Calculated properties

## monoclinic TiC2O6 [P21/c], mobile holes (h⁺)
HSE06 + spin-orbit coupling results
Seebeck coefficient at 600 K (doping 1e+18 per cm³): 778 μV/K
Seebeck coefficient at 600 K (doping 1e+19 per cm³): 580 μV/K
Seebeck coefficient at 600 K (doping 1e+20 per cm³): 384 μV/K
Seebeck coefficient at 600 K (doping 1e+21 per cm³): 203 μV/K

## orthorhombic BaSi6ON8 [Imm2], mobile holes (h⁺)
HSE06 + spin-orbit coupling results
Seebeck coefficient at 600 K (doping 1e+18 per cm³): 792 μV/K
Seebeck coefficient at 600 K (doping 1e+19 per cm³): 594 μV/K
Seebeck coefficient at 600 K (doping 1e+20 per cm³): 396 μV/K
Seebeck coefficient at 600 K (doping 1e+21 per cm³): 204 μV/K

## orthorhombic zinc chromium oxide (ZnCrO4) [Cmcm], conduction electrons
HSE06 + spin-orbit coupling results
Seebeck coefficient at 600 K (doping 1e+18 per cm³): -734 μV/K
Seebeck coefficient at 600 K (doping 1e+19 per cm³): -536 μV/K
Seebeck coefficient at 600 K (doping 1e+20 per cm³): -341 μV/K
Seebeck coefficient at 600 K (doping 1e+21 per cm³): -167 μV/K

## Cu3N [Pm-3m], electrons
r²SCAN + spin-orbit coupling results
remark: The undoped crystal's own electrons and holes change the coefficient by 10 μV/K or more up to 10¹⁸ per cm³ at 300 K, up to 10¹⁹ at 600 K and up to 10²⁰ at 900 K, and the second set's often at heavier doping and lower temperature too. Those values hang on the gap, and on giving electrons and holes the same relaxation time. r2SCAN usually makes a gap too narrow. HSE06 gives these bands a gap of 0.76 eV
Seebeck coefficient at 600 K (doping 1e+18 per cm³): -183 μV/K
Seebeck coefficient at 600 K (doping 1e+19 per cm³): -225 μV/K
Seebeck coefficient at 600 K (doping 1e+20 per cm³): -163 μV/K
Seebeck coefficient at 600 K (doping 1e+21 per cm³): -49 μV/K

## cubic silver niobium oxide (AgNbO3) [Pm-3m], mobile holes (h⁺)
HSE06 + spin-orbit coupling results
Seebeck coefficient at 600 K (doping 1e+18 per cm³): 778 μV/K
Seebeck coefficient at 600 K (doping 1e+19 per cm³): 580 μV/K
Seebeck coefficient at 600 K (doping 1e+20 per cm³): 384 μV/K
Seebeck coefficient at 600 K (doping 1e+21 per cm³): 207 μV/K

## Hf2O(PO4)2 [Cmce], holes
HSE06 + spin-orbit coupling results
Seebeck coefficient at 600 K (doping 1e+18 per cm³): 746 μV/K
Seebeck coefficient at 600 K (doping 1e+19 per cm³): 548 μV/K
Seebeck coefficient at 600 K (doping 1e+20 per cm³): 350 μV/K
Seebeck coefficient at 600 K (doping 1e+21 per cm³): 161 μV/K

## tetragonal AlAgGeTe4 [I-4], mobile holes (h⁺)
r²SCAN + spin-orbit coupling results
remark: The undoped crystal's own electrons and holes change the coefficient by 10 μV/K or more up to 10¹⁸ per cm³ at 600 K and up to 10¹⁹ at 900 K, and the second set's often at heavier doping and lower temperature too. Those values hang on the gap, and on giving electrons and holes the same relaxation time. r2SCAN usually makes a gap too narrow. HSE06 gives these bands a gap of 0.88 eV
Seebeck coefficient at 600 K (doping 1e+18 per cm³): 462 μV/K
Seebeck coefficient at 600 K (doping 1e+19 per cm³): 325 μV/K
Seebeck coefficient at 600 K (doping 1e+20 per cm³): 185 μV/K
Seebeck coefficient at 600 K (doping 1e+21 per cm³): 93 μV/K

## NaCl·2H2O [P21/c], holes
HSE06 + spin-orbit coupling results
remark: The holes are so heavy that they may hop rather than move in bands, which the calculation assumes
Seebeck coefficient at 600 K (doping 1e+18 per cm³): 848 μV/K
Seebeck coefficient at 600 K (doping 1e+19 per cm³): 650 μV/K
Seebeck coefficient at 600 K (doping 1e+20 per cm³): 452 μV/K
Seebeck coefficient at 600 K (doping 1e+21 per cm³): 254 μV/K

## monoclinic silver indium tungsten oxide (AgInW2O8) [P2/c], conduction electrons
r²SCAN + spin-orbit coupling results
Seebeck coefficient at 600 K (doping 1e+18 per cm³): -793 μV/K
Seebeck coefficient at 600 K (doping 1e+19 per cm³): -594 μV/K
Seebeck coefficient at 600 K (doping 1e+20 per cm³): -396 μV/K
Seebeck coefficient at 600 K (doping 1e+21 per cm³): -199 μV/K

## cubic Ca4P6N12S [I-43m], mobile holes (h⁺)
r²SCAN + spin-orbit coupling results
Seebeck coefficient at 600 K (doping 1e+18 per cm³): 796 μV/K
Seebeck coefficient at 600 K (doping 1e+19 per cm³): 598 μV/K
Seebeck coefficient at 600 K (doping 1e+20 per cm³): 400 μV/K
Seebeck coefficient at 600 K (doping 1e+21 per cm³): 207 μV/K

## monoclinic Ba2GeO2S2 [P21/m], mobile holes (h⁺)
HSE06 + spin-orbit coupling results
Seebeck coefficient at 600 K (doping 1e+18 per cm³): 683 μV/K
Seebeck coefficient at 600 K (doping 1e+19 per cm³): 485 μV/K
Seebeck coefficient at 600 K (doping 1e+20 per cm³): 286 μV/K
Seebeck coefficient at 600 K (doping 1e+21 per cm³): 90 μV/K

## K2AuBi [Cmcm], holes
r²SCAN + spin-orbit coupling results
remark: The undoped crystal's own electrons and holes change the coefficient by 10 μV/K or more up to 10¹⁸ per cm³ at 900 K, and the second set's often at heavier doping and lower temperature too. Those values hang on the gap, and on giving electrons and holes the same relaxation time. r2SCAN usually makes a gap too narrow. HSE06 gives these bands a gap of 1.28 eV
Seebeck coefficient at 600 K (doping 1e+18 per cm³): 724 μV/K
Seebeck coefficient at 600 K (doping 1e+19 per cm³): 526 μV/K
Seebeck coefficient at 600 K (doping 1e+20 per cm³): 330 μV/K
Seebeck coefficient at 600 K (doping 1e+21 per cm³): 146 μV/K

## tetragonal ScBa2O3F [I4mm], mobile holes (h⁺)
r²SCAN + spin-orbit coupling results
Seebeck coefficient at 600 K (doping 1e+18 per cm³): 731 μV/K
Seebeck coefficient at 600 K (doping 1e+19 per cm³): 533 μV/K
Seebeck coefficient at 600 K (doping 1e+20 per cm³): 336 μV/K
Seebeck coefficient at 600 K (doping 1e+21 per cm³): 158 μV/K

## rhombohedral zinc oxide (ZnO) [R3m], mobile holes (h⁺)
HSE06 + spin-orbit coupling results
Seebeck coefficient at 600 K (doping 1e+18 per cm³): 745 μV/K
Seebeck coefficient at 600 K (doping 1e+19 per cm³): 546 μV/K
Seebeck coefficient at 600 K (doping 1e+20 per cm³): 350 μV/K
Seebeck coefficient at 600 K (doping 1e+21 per cm³): 166 μV/K

## trigonal lanthanum magnesium tin sulfide (La6MgSn2S14) [P3], conduction electrons
r²SCAN + spin-orbit coupling results
Seebeck coefficient at 600 K (doping 1e+18 per cm³): -722 μV/K
Seebeck coefficient at 600 K (doping 1e+19 per cm³): -523 μV/K
Seebeck coefficient at 600 K (doping 1e+20 per cm³): -325 μV/K
Seebeck coefficient at 600 K (doping 1e+21 per cm³): -130 μV/K

## tetragonal cadmium zinc sulfide (CdZnS2) [I-42d], conduction electrons
r²SCAN + spin-orbit coupling results
Seebeck coefficient at 600 K (doping 1e+18 per cm³): -364 μV/K
Seebeck coefficient at 600 K (doping 1e+19 per cm³): -179 μV/K
Seebeck coefficient at 600 K (doping 1e+20 per cm³): -57 μV/K

## monoclinic Ba2TeSe5 [Cm], mobile holes (h⁺)
r²SCAN + spin-orbit coupling results
remark: The undoped crystal's own electrons and holes change the coefficient by 10 μV/K or more up to 10¹⁸ per cm³ at 600 K and up to 10¹⁹ at 900 K, and the second set's often at heavier doping and lower temperature too. Those values, of which some even have their sign reversed, hang on the gap, and on giving electrons and holes the same relaxation time. r2SCAN usually makes a gap too narrow. HSE06 gives these bands a gap of 0.99 eV
Seebeck coefficient at 600 K (doping 1e+18 per cm³): 590 μV/K
Seebeck coefficient at 600 K (doping 1e+19 per cm³): 437 μV/K
Seebeck coefficient at 600 K (doping 1e+20 per cm³): 246 μV/K
Seebeck coefficient at 600 K (doping 1e+21 per cm³): 87 μV/K

## triclinic As2Te2S [P-1], mobile holes (h⁺)
r²SCAN + spin-orbit coupling results
remark: The undoped crystal's own electrons and holes change the coefficient by 10 μV/K or more up to 10¹⁹ per cm³ at 600 K and up to 10²⁰ at 900 K, and the second set's often at heavier doping and lower temperature too. Those values, of which some even have their sign reversed, hang on the gap, and on giving electrons and holes the same relaxation time. r2SCAN usually makes a gap too narrow. HSE06 gives these bands a gap of 0.74 eV
Seebeck coefficient at 600 K (doping 1e+18 per cm³): -72 μV/K
Seebeck coefficient at 600 K (doping 1e+19 per cm³): 370 μV/K
Seebeck coefficient at 600 K (doping 1e+20 per cm³): 222 μV/K
Seebeck coefficient at 600 K (doping 1e+21 per cm³): 78 μV/K

## orthorhombic barium tin sulfide (BaSn2S5) [Pccn], mobile holes (h⁺)
r²SCAN + spin-orbit coupling results
Seebeck coefficient at 600 K (doping 1e+18 per cm³): 757 μV/K
Seebeck coefficient at 600 K (doping 1e+19 per cm³): 559 μV/K
Seebeck coefficient at 600 K (doping 1e+20 per cm³): 361 μV/K
Seebeck coefficient at 600 K (doping 1e+21 per cm³): 165 μV/K

## trigonal Dy2O2CN2 [P-3m1], mobile holes (h⁺)
r²SCAN + spin-orbit coupling results
Seebeck coefficient at 600 K (doping 1e+18 per cm³): 798 μV/K
Seebeck coefficient at 600 K (doping 1e+19 per cm³): 600 μV/K
Seebeck coefficient at 600 K (doping 1e+20 per cm³): 401 μV/K
Seebeck coefficient at 600 K (doping 1e+21 per cm³): 206 μV/K

## thenardite (Na2SO4), mobile holes (h⁺)
HSE06 + spin-orbit coupling results
remark: The holes are so heavy that they may hop rather than move in bands, which the calculation assumes
Seebeck coefficient at 600 K (doping 1e+18 per cm³): 818 μV/K
Seebeck coefficient at 600 K (doping 1e+19 per cm³): 619 μV/K
Seebeck coefficient at 600 K (doping 1e+20 per cm³): 421 μV/K
Seebeck coefficient at 600 K (doping 1e+21 per cm³): 220 μV/K

## orthorhombic calcium scandium oxide (CaSc2O4) [Pnma], mobile holes (h⁺)
r²SCAN + spin-orbit coupling results
Seebeck coefficient at 600 K (doping 1e+18 per cm³): 734 μV/K
Seebeck coefficient at 600 K (doping 1e+19 per cm³): 536 μV/K
Seebeck coefficient at 600 K (doping 1e+20 per cm³): 340 μV/K
Seebeck coefficient at 600 K (doping 1e+21 per cm³): 162 μV/K

## hexagonal sodium arsenide (Na3As) [P63/mmc], conduction electrons
r²SCAN + spin-orbit coupling results
remark: The undoped crystal's own electrons and holes change the coefficient by 10 μV/K or more up to 10¹⁸ per cm³ at 900 K, and the second set's often at heavier doping and lower temperature too. Those values hang on the gap, and on giving electrons and holes the same relaxation time. r2SCAN usually makes a gap too narrow. HSE06 gives these bands a gap of 0.66 eV
Seebeck coefficient at 600 K (doping 1e+18 per cm³): -301 μV/K
Seebeck coefficient at 600 K (doping 1e+19 per cm³): -132 μV/K
Seebeck coefficient at 600 K (doping 1e+20 per cm³): -45 μV/K

## CaPdTe [P63/mmc], holes
HSE06 + spin-orbit coupling results
Seebeck coefficient at 600 K (doping 1e+18 per cm³): 126 μV/K
Seebeck coefficient at 600 K (doping 1e+19 per cm³): 178 μV/K
Seebeck coefficient at 600 K (doping 1e+20 per cm³): 92 μV/K